Calculated properties

We ran PBE0-D3(BJ)//ωB97X-D3(BJ) on gaseous Zr(NEt2)⁻ (triplet, anion of: (diethylamido)zirconium) (remark: the singlet is spin-contaminated, so the true gap is probably about twice this) and found that its S–T gap E_singlet − E_triplet (without ZPVE) is 0.20 eV.

We ran scalar-relativistic Hartree-Fock on the isolated neutral Al–Kr diatomic system (lowest-energy electronic solution found, head-on encounter, energy as ECM) (remark: not checked against measurements) and found that its minimum approach distance at an energy of 1 eV is 2.496 Å, its minimum approach distance at an energy of 3 eV is 2.061 Å, its minimum approach distance at an energy of 10 eV is 1.664 Å, its minimum approach distance at an energy of 30 eV is 1.347 Å, its minimum approach distance at an energy of 100 eV is 1.000 Å and its minimum approach distance at an energy of 300 eV is 0.724 Å.

When the reaction O-H* + MoOCl4 → O-MoOCl3* + HCl at a full inhibitor layer of butylphosphonic acid (bound by BuPO3H2 + OH* → PC4H10O3* + H2O; 3.4 per nm²), less one molecule per cell, on a-SiO2 with a surface OH coverage of 4.1 per nm² (1.45 nm² surface unit cell, gas-phase pressure of 10 Pa) is calculated with transition-state theory on r2SCAN+rVV10 (remark: not checked against measurements; one patch of a glass that a learned potential made; the slab has a lower form; with estimated vibrations), the log10 of the net rate per site in s⁻¹ at 250 °C, ignoring competing reactions is -8.1, the log10 of the net rate per site in s⁻¹ at 400 °C, ignoring competing reactions is -6.5 and the log10 of the net rate per site in s⁻¹ at 550 °C, ignoring competing reactions is -5.5.

We ran r2SCAN+rVV10 on the reaction Mg-O + H2O → Mg-OH + H-O of one molecule with one Mg-O bond in amorphous CaMgSi2O6 (at one 1.97 Å bond picked as typical, with the attacked Mg bonded to 6 O, and the leaving O to 1 Si, 1 Mg and 1 Ca at angles of 101° and 129° to the bond) (remark: this method missed its lab check on reaction energies; a learned potential made the glass; other bonds change too; the search is unsure in glasses with a metal; the attacked bond doesn't fully break) and found that its reaction free energy ΔG (T = 25 °C, p = 1 bar for each gas) is 0.74 eV, its reaction free energy ΔG (T = 400 °C, p = 1 bar for each gas) is 1.38 eV and its reaction free energy ΔG (T = 900 °C, p = 1 bar for each gas) is 2.20 eV.